Simulation summary

amorphous InGaZnO₄, O atom (bonded to 2 In, 1 Ga and 1 Zn; 3.39 Å from the defect) at interstitial H (charge +1; as a hydroxyl; nearest metals In at 2.5 Å, In at 2.7 Å, In at 2.7 Å, Ga at 2.7 Å and Ga at 2.8 Å)
functional: r2SCAN
remark: such values missed their lab check; a learned potential made the glass
¹⁷O C_Q: 1.62 MHz
ηQ: 0.82